orthorhombic Ag2CuSn(100) surface (space group No. 31), 6.9 Å slab by optB88-vdW → vacuum work function 4.49 eV
monoclinic Sc2AlIn3N6 (space group No. 10) by PET-OMat-S (machine-learned potential) → polycrystalline shear modulus in the Voigt-Reuss-Hill approximation 103.1 GPa, Hill-averaged Young's modulus 258.6 GPa, highest Γ-point phonon frequency of the simulation cell 606.6 cm-1, Poisson's ratio from the Hill-averaged bulk and shear moduli 0.253, vL (polycrystal) 6.989 km s⁻¹, S-wave velocity of the polycrystalline material 4.016 km s⁻¹
orthorhombic SnGeSe2 (space group No. 26), 2D sheet, 3-layer-thick film by MS2 (remark: doubtful) → valence band maximum below the vacuum level 3.91 eV
E-phase TiNiSi(010) surface, 7.3 Å slab by MACE-MPA-0 (machine-learned potential) → surface energy per unit area 2.40 J/m2
trigonal InGaSb2(11-20) surface (space group No. 156), 4.5 Å slab by DFT-PBEsol → valence band maximum below the vacuum level 5.09 eV
TaNb5C2N4 (space group Cm) by PET-OMat-S (machine-learned potential) → average volume per atom 11.9 A^3/atom
orthorhombic HfSn2SiO8 (space group No. 65), substitutional N on the O site (next to 1 Si), substituted fraction x = 1/16 by HSE06@PBE (remark: doubtful) → calculated maximum bandgap in the neighbourhood of the Fermi energy 3.008 eV
TaMoSe2S2 (space group Cm), sheet, 2 layers by r²SCAN+rVV10 (remark: doubtful) → vacuum work function 5.63 eV
CuAu-ordered GaAlN2 (space group P-4m2), Si substituting for N, 12.5% Si by DFT-PBE → unit-cell edge length a 3.282 Å, c 4.637 Å, avg. dopant–NN distance (4 neighbors) 2.223 Å, per-atom volume change ΔV/V0 11.52 %
CdI2-type SnSe2, 2D sheet, 4-layer-thick film by HSE06@PBE → calculated bandgap energy 1.15 eV [observed: bulk SnSe2 (CdI2 type (C6), P-3m1): band gap 1.0 eV (indirect)]
orthorhombic WMoC (space group No. 18) by DFT-PBEsol → frequency of the lowest Γ-point optical mode (negative values denote imaginary frequencies) 116.4 cm-1
monoclinic InGaSe2 (space group No. 8), 2D sheet, 1L nanosheet by HSE06@PBE (remark: doubtful) → electron affinity (EA) 3.32 eV
rhombohedral CdHfO3 (space group No. 155) by DFT-PBE → B0 139 GPa
orthorhombic YZrPt2(010) surface (space group No. 38), 3.5 Å slab by DFT-PBEsol → N(E) within ~0.2 eV of EF 0.725 states/eV per atom
CsKF2 (space group P4/mmm), (110) surface, 11.7 Å film by PBE+D3 → surface energy per unit area 0.24 J/m2
CuPt-type Ga2AsSb by DFT-PBE (remark: doubtful) → N(E) within ~0.4 eV of EF 0.035 states/eV per atom
trigonal NbWSSe3 (space group No. 156), substitutional As on the Se site (site 3 of 6), 16.7% As doping by optB88-vdW → N(E) within ~0.4 eV of EF 0.599 states/eV per atom
H2Al2SO3, 2D sheet by PET-OMat-S (machine-learned potential) → average in-plane Young's modulus of the sheet 160.2 N/m
TiHfTaNbO8 (space group P-1) by SevenNet-0 (machine-learned potential) → polycrystalline shear modulus in the Voigt-Reuss-Hill approximation 65.22 GPa, Hill-averaged Young's modulus 176.1 GPa, highest Γ-point phonon frequency of the simulation cell 593.8 cm-1, Poisson's ratio from the Hill-averaged bulk and shear moduli 0.350, vL (polycrystal) 6.253 km s⁻¹, S-wave velocity of the polycrystalline material 3.006 km s⁻¹
orthorhombic LiSbF2Br2(100) surface (space group No. 31), 7.8 Å slab by rSCAN → valence band maximum below the vacuum level 7.00 eV
Mo(111) surface, 7.3 Å slab by DFT (LDA) (remark: doubtful: the pseudopotential, basis or grid may have caused an error) → vacuum work function 3.74 eV [observed: work function 4.67 eV (bcc, (111) face, field emission)]
ScZnInO4 (space group R3m) by SevenNet-0 (machine-learned potential) → formation energy per atom -2.22 eV per atom
ZrCuSi2 (space group P4/nmm), In substituting for Si (4-fold site), 1 in 16 by DFT-PBE (remark: doubtful: it includes the strain energy of another functional's geometry) → substitution energy 1.75 eV
rhombohedral YAlO3 (space group No. 155) by hybrid DFT (HSE06) → calculated maximum bandgap in the neighbourhood of the Fermi energy 5.870 eV, calculated electronic gap between occupied and empty levels 5.870 eV
wurtzite AlN (space group P63mc), (10-10) surface, 8.1 Å film by DFT-PBE → valence band maximum below the vacuum level 5.63 eV [observed: AlN (P63mc): ionisation energy 9.5 eV (air-exposed epitaxial film, unchanged after sputter and anneal, synchrotron ARUPS)]
BN (space group F-43m), (110) surface, 19.1 Å film by PET-OMAD-S (machine-learned potential) → surface energy per unit area 3.05 J/m2
trigonal Sn2Ge3Si3 (space group No. 156), substitutional Mn on the Si site (site 3 of 3), substituted fraction x = 1/12 by hybrid DFT (HSE06) (remark: doubtful: the moment doesn't fit the electron count, so bands are partly filled on this k-mesh) → calculated electronic gap between occupied and empty levels 0.000 eV, M_tot per cell 4 μ_B, maximum atom-resolved spin moment 3.965 μ_B
AlB2-type MnB2 (space group P6/mmm), neutral H interstitial, 24-atom cell by DFT (r2SCAN) → largest displacement of a host atom 0.040 Å
trigonal Cd3Zn3S4Se2 (space group No. 156), substitutional P on the S site (site 1 of 4), substituted fraction x = 1/12 by DFT (r2SCAN) → calculated maximum bandgap in the neighbourhood of the Fermi energy 1.363 eV, calculated electronic gap between occupied and empty levels 0.000 eV
tetragonal Sr4As2O(100) surface (space group No. 139), 9.7 Å slab by HSE06@PBE → valence band maximum below the vacuum level 3.04 eV
monoclinic Ga6P5N (space group No. 8) by DFT-PBEsol → density ρ 4.395 g/cm³, avg. NN distance rNN 2.119 Å, unit-cell edge length a 6.424 Å, cell length b 11.18 Å, c 6.521 Å, β (conventional cell) 108.7 °
Ge2Si3 (space group R3m), As substituting for Si (site 5 of 6), 1 in 24 by DFT-PBE → substitution energy 0.40 eV